r²SCAN+rVV10 gives F-covered Cu(111) at a coverage of 1.5 F atoms/nm², starting from the clean surface (0.66 nm² supercell) a back bonds broken per computational cell of 0.0.

r²SCAN+rVV10 predicts that silicon (100) surface, initially bare with p(2×2) buckled dimers, with 1.7 × 10¹⁴ Br atoms/cm² adsorbed (1.18 nm² supercell) has a back bonds broken per computational cell of 0.0.